Simulation summary

thermal ALD cycle RhH(PF3)4 → purge → Al(CH3)2Cl → purge → H2 → purge for RhAl on the Al/Rh-terminated (110) surface of RhAl, doses: 10 Pa for 2 s then 100 Pa for 10 s then 100 Pa for 10 s, with 5 s purges by a mean-field microkinetic model on rev-vdW-DF2 (worse than guessing on published processes) (remark: this model missed its lab check; growth from the precursor alone may be false; no growth of RhAl, with solid AlP favoured; that may be false, as this functional puts deposition too far uphill; not yet steady) => net Al loading per cycle at T = 200 °C 0.0082 atoms/nm², net Rh loading per cycle at T = 200 °C 0.00 atoms/nm²
Ce-doped InGaZnO4 (R3m, 25% of Ga sites substituted, 3.1×10²¹ cm⁻³), Ga/Zn layer-ordered crystal, periodic neutral dopants, pristine r2SCAN cell, no SOC by LAK on r²SCAN geometries (remark: not checked against measurements; dopant states pin the Fermi level, so the carrier count is an estimate) => mean energy of the second-lowest minority-spin Ce f level in the conduction band (above the valence band edge) 4.83 eV, bottom of the second-lowest minority-spin Ce f level in the conduction band (above the valence band edge) 4.26 eV, top of the second-lowest minority-spin Ce f level in the conduction band (above the valence band edge) 7.60 eV, filling of the second-lowest minority-spin Ce f level in the conduction band 0.0 %, share on Ce of the second-lowest minority-spin Ce f level in the conduction band 86 %
non-crystalline In–Ga–Zn oxide with [In]:[Ga]:[Zn] = 2:1:2, In atom (bonded to 5 O; to 6 O without the defect; 2.61 Å from the defect) at an O vacancy (charge +2; the missing O was bonded to 2 In, 1 Ga and 1 Zn; nearest metals Zn at 1.9 Å, Ga at 2.0 Å, In at 2.4 Å, In at 2.6 Å and Ga at 3.3 Å) by HSE06 on r²SCAN geometries (remark: such values missed their lab check, which had only other elements; a learned potential made the glass) => indium-115 quadrupolar coupling C_Q -273 MHz
aqueous cleavage of the Si-N bond of SiCl(OH)2-NHSiH3 (a cluster model of nitride with leftover Cl) by water, associative pathway in pure water, 3 extra explicit H2O by r²SCAN-D4/SMD//B3LYP-D4 (remark: this method missed its lab check; ωB97M-V's Si-N barriers are far below those from measured etch rates) => Δ‡G at 25 °C (greatest increase from the reactants or any preceding local minimum) 47.2 kJ mol⁻¹, log₁₀(k_TST/s⁻¹) per bond (pure H₂O, 25 °C) 4.5
gas-phase dissociation NMe2⁺ → NMe + CH3⁺, parent molecule: dimethylaminyl radical by ωB97M-V//ωB97X-D3(BJ) (remark: not checked against measurements; a ground state's spin is unsure; the ion is taken intact, though it has a lower isomer) => fragmentation energy at 0 K 4.00 eV
gaseous ZrCl2(NH2)2⁺, doublet, cation of: diamidodichlorozirconium by ωB97X-D3(BJ) => zero-point energy 1.411 eV
Pt(cyclo[CCHCHCHCH])(CH3)3 adsorbed on Si-terminated PtSi(011) (axes b < a < c) by rev-vdW-DF2 => adsorbate net charge from Bader charge analysis -1.66 e, work-function difference between the surface with and without the adsorbate, one adsorbate per 1.58 nm² -0.29 eV, maximum harmonic vibrational wavenumber of the adsorbate 3128 cm^-1
beta-silicon nitride in P6_3/m, No. 176, N on the Si site, total magnetization (μB): 1 for q = +2, 0 for q = +1 by HISS (remark: a lower electronic state was found; other motions may carry the capture; one vibration describes it poorly; from an extrapolated curve; such barriers missed their lab check, and real ones can be far lower) => Marcus barrier height for electron trapping at the defect with charge +2 1.76 eV
Sr/W co-doped tetragonal ZrO2 (P42/nmc) with 3.12% Sr and 3.12% W on the cation sites, relaxed lattice parameters and positions (zero stress), one Zr30SrWO64 SQS, no configurational averaging by r²SCAN+rVV10 (remark: not checked against measurements) => pseudocubic lattice parameter, shortest axis 5.096 angstrom, intermediate pseudocubic lattice parameter 5.105 angstrom, longest pseudocubic lattice parameter 5.227 angstrom
bare Ru(0001), reaction Hf(OtBu)4 → C16H35HfO4* + H* (by C-H scission; Hf(OtBu)4 = tetrakis(tert-butoxo)hafnium) at a full inhibitor layer of trimethoxy(propyl)silane (bound by Si(nPr)(OMe)3 → SiC6H15O3* + ½ H2; 1.9 per nm²), less one molecule per cell,, 1.57 nm² cell by optB88-vdW//r²SCAN+rVV10 (remark: not checked against measurements) => ΔETS (vs. separated reactants) -0.66 eV, activation barrier from the adsorbed state 0.88 eV, transition-state energy difference between the inhibited and uninhibited surfaces (inhibited − uninhibited, each at its best site) 1.06 eV, E(adsorbed products) − E(separated reactants) -1.39 eV
a-InZnO (In:Zn = 1:5), O atom (neighbours Zn at 1.99 Å (which has 4 O), Zn at 2.00 Å (3 O), Zn at 2.01 Å (4 O), Zn at 2.15 Å (4 O); 2.68 Å from the defect) at an O vacancy (charge +1; the missing O was bonded to 4 Zn; nearest metals Zn at 1.8 Å, Zn at 2.1 Å, Zn at 2.3 Å, Zn at 2.6 Å and Zn at 3.6 Å) by r2SCAN meta-GGA (remark: not checked against measurements; a learned potential made the glass; it may ionize in a larger cell; this form is never the stable one in HSE06) => ¹⁷O isotropic hyperfine coupling constant -45.9 MHz, oxygen-17 principal hyperfine parameter A of smallest magnitude -38.7 MHz, principal value of A(¹⁷O) with the second-largest magnitude -38.9 MHz, largest-magnitude ¹⁷O A-tensor principal component -59.9 MHz
the reaction CH3Cl* → CH3* + Cl* on Al/Ni-terminated NiAl(110) by RPBE//rev-vdW-DF2 (remark: not checked against measurements) => reaction energy at infinite separation of the adsorbed species -0.36 eV
isolated system of one neutral antimony atom and one neutral hafnium atom, lowest-energy state found, classical scattering from the repulsive branch, as a function of c.m. collision energy by scalar-relativistic Hartree-Fock (remark: not checked against measurements) => elastic momentum-transfer cross section Qm at 100 eV 5.75 Å², elastic momentum-transfer cross section Qm at 300 eV 3.64 Å², elastic momentum-transfer cross section Qm at 1000 eV 2.06 Å², elastic momentum-transfer cross section Qm at 3000 eV 1.16 Å²
homogeneous gas reaction of WOF4 with CO yielding WF4 and CO2 by transfer of an oxygen atom by ωB97X-D3(BJ) => entropy of reaction at 298 K and 1 bar 7.8 J/(mol K), ZPE correction to ΔH_rxn 6.1 kJ mol⁻¹
gas-phase protolysis Pt(CH3)2(cod) + HCOOH → Pt(HCOO)(CH3)(cod) + CH4, cod: 1,5-cyclooctadiene by ωB97M-V//ωB97X-D3(BJ) (remark: this method missed its lab check on transition metals' reaction enthalpies) => ΔrH(298 K) -67.1 kJ mol⁻¹, reaction Gibbs energy ΔrG at 100 °C and 1 bar -56.2 kJ mol⁻¹, reaction Gibbs energy ΔrG at 200 °C and 1 bar -52.6 kJ mol⁻¹, reaction Gibbs energy ΔrG at 300 °C and 1 bar -48.9 kJ mol⁻¹, reaction Gibbs energy ΔrG at 400 °C and 1 bar -45.1 kJ mol⁻¹
reaction HF* → F* + H* on Ni/Si-terminated NiSi(010) (axes b < a < c) by harmonic transition-state theory on optB88-vdW//rev-vdW-DF2 (remark: the same calculation in rev-vdW-DF2 missed its lab check on barriers; the saddle is mainly another motion than the bond's breaking) => log10 kf(200 °C) in s⁻¹ 11.0, log10 kf(300 °C) in s⁻¹ 11.1, log10 kf(400 °C) in s⁻¹ 11.2, base-10 logarithm of the per-site reverse rate constant in s⁻¹ at 300 °C and unit coverages -3.9, log₁₀ of the surface reaction probability per collision from the gas phase at 300 °C -0.9